{"formula": "Si diffusion along the Σ3 (111)[1-10] symmetric tilt grain boundary in fcc Rh", "xc": "DFT-r2SCAN", "remark": "this method missed its lab check", "migration energy of the substitutional silicon–rhodium vacancy complex along [1-10] [eV]": 1.05, "migration energy of the substitutional silicon–rhodium vacancy complex along [11-2] [eV]": 1.05}